Simulation summary

HfO$_{2}$:In (6.25 cat%) in the monoclinic P21/c phase with compensating V_O on 1.56% of sites, film constrained in plane to the (001) net of the polar phase, biaxially strained by -2%, own lowest-energy orientation, alloy modeled by one Hf$_{30}$In$_{2}$O$_{63}$ SQS by HSE06 on r2SCAN+rVV10 geometries (remark: not checked against measurements) → offset of the highest occupied level from that of the polar Pca2_1 film, aligned at the anions -0.11 eV, conduction-band-minimum shift from the polar Pca21 film's value, anion-aligned -0.18 eV
substitutional N on an O site near the amorphous HfO$_{2}$/amorphous InGa$_{3}$Zn$_{2}$O$_{8}$ interface, z = 6.4 Å into a-InGa$_{3}$Zn$_{2}$O$_{8}$ (z = 0 at interface 1), bonding neighbors: 2 Ga, 1 In by HSE06 (remark: one site in one model) → net spin magnetic moment in charge state +1 0.00 μB, d(N–O), shortest bond of the N atom, q = +1 1.493 Å, atomic charge of N in the intrinsic atomic orbital basis, charge state +1 -0.51 e
amorphous Ga-Zn mixed oxide with a molar Ga-to-Zn ratio of 1:1, O atom (neighbours Ga at 1.80 Å (which has 4 O), Zn at 1.88 Å (4 O), Zn at 2.03 Å (4 O)), undefected host, quenched structure no. 2, broadening width 1 eV, energies corrected to reproduce the experimental peak in ZnO by LAK with a full core hole on r2SCAN geometries (remark: such values missed their lab check; a learned potential made the glass) → rising-edge energy at 0.25 Mb in the O K-edge absorption spectrum 532.03 eV, intensity-weighted mean energy of the O K-edge absorption (528–548 eV) 538.57 eV, location of the 1st of 3 maxima in the O K-edge absorption cross-section 533.6 eV, photon energy of O K-edge absorption peak 2 of 3 537.2 eV, oxygen K-edge NEXAFS peak position (3rd peak out of 3) 544.9 eV
reaction Ni(CH3NC(CH3)NCH2)* → Ni* + CH3NC(CH3)NCH2* on Ni/Si-terminated NiSi(010) (axes b < a < c) by RPBE//rev-vdW-DF2 (remark: this method puts whole depositions too far uphill) → reaction energy E$_{rxn}$, non-interacting separate adsorbates 0.06 eV
gas-phase oxidative addition of HI to the acetylacetonate complex Rh(C$_{2}$H$_{4}$)$_{2}$(acac), yielding the iodine-bearing product RhH(C$_{2}$H$_{4}$)$_{2}$(acac)I, acac: acetylacetonate by ωB97X-D3(BJ) → entropy of the singlet transition state relative to the separated reactants at 298 K and 1 bar -153.3 J/(mol K), ZPE(TS) − ΣZPE(isolated reactants) for the singlet path 6.2 kJ mol⁻¹
Q³ α-cristobalite SiO$_{2}$(101) surface (4.9 SiOH nm⁻²), gain peak (mostly the antisymmetric C-H stretch of CH2 bonded to C and Ru) in the infrared difference spectrum (after less before, reacting groups only, field normal to the surface, 20 cm-1 line width) of the step O-H* + Ru(EtCp)(dmpd) → O-Ru(dmpd)* + EtCpH (dmpd = 2,4-dimethylpentadienyl), 1.6 nm² surface cell by r2SCAN+rVV10 (remark: such values missed their lab check in r2SCAN+rVV10; the product may have lower forms) → harmonic wavenumber 3150 cm-1
alpha-Al2O3 (R-3c), Hf on Al's site next to La on Al's site, charge 0, spin 1/2, about C3 symmetry, nucleus: Hf with 6 O at 2.06 to 2.11 Å, part of the defect and with the most spin by HSE06 (remark: hardly checked against measurements for such a metal; the orbital term is left out, and may be large; the isotropic part lacks core polarization) → smallest-magnitude principal value of the ¹⁷⁷Hf hyperfine tensor -1.01 MHz, hafnium-177 hyperfine interaction tensor eigenvalue with the middle absolute value -1.01 MHz, ¹⁷⁷Hf HFC principal value A$_{ii}$ (greatest in magnitude) 26.1 MHz
the reaction SiH2Cl2* → SiH2Cl* + Cl* on Si-terminated NiSi2(111) precovered with 5.2 CH2CHCH2 per nm², 1.15 nm² cell by rev-vdW-DF2 (remark: this method missed its lab check on clean surfaces' barriers; the surface itself rearranges; the layer has a lower arrangement that the search missed; the layer rearranges into a higher form than its reference, and a lower one may exist; the search may have missed a lower arrangement of the layer; the barrier may be too low, as DFT didn't follow the whole path) → activation energy (E$_{a}$) relative to the adsorbed reactant state 1.64 eV, reverse activation barrier from the separately adsorbed products 2.10 eV
free-standing (010) slab of polar orthorhombic (Pca21) HfO$_{2}$ with 6 cation layers, c-axis polarization, NH-for-O substitution on both sides of the slab (2 per side, cell area 26 Å²) by one-shot HSE06 on r2SCAN+rVV10 orbitals and geometries (remark: not checked against measurements; the bare film is only metastable; sensitive to the arrangement of H) → ionisation energy change ΔIE from the bare film (bulk band-edge reference, two-face average) -1.62 eV
Nb diffusion along the Mo(110)/Ti-terminated TiN(111) coincidence interface, surface cell ratio 14:13, misorientation 0.8°, ε1 = 0.2% and ε2 = -2.7% in TiN by RPBE (remark: the same calculation in r2SCAN missed its lab check; an idealized interface) → E$_{m}$ of the Nb–vacancy complex on Mo sites, ∥ [-111] 1.30 eV, E$_{m}$ of the Nb–vacancy complex on Mo sites, ∥ [1-12] 1.30 eV
zinc-blende GaP (F-43m), O on P's site next to O on P's site, charge +2, C2v symmetry, further mode above the host's phonon bands: the only one, largest on a P with 4 Ga as neighbours by r2SCAN → harmonic wavenumber 415 cm-1
(110) surface of diamond covered with hydrogen except at the reaction site, reaction H(g) + NH2* → NH* + H2(g) (abstraction by a radical) at a surface C atom, neighbouring C capped by H, 1.07 nm² simulation cell by RPBE//r2SCAN+rVV10 (remark: r2SCAN+rVV10 missed its lab check on barriers) → surface reaction barrier from the adsorbed reactant, E$_{act}$ 0.03 eV, E$_{TS}$ − E(separated reactants) 0.01 eV, backward barrier from the adsorbed products 0.61 eV, maximum uphill energy along the full pathway through desorption, from any state to any later one 0.03 eV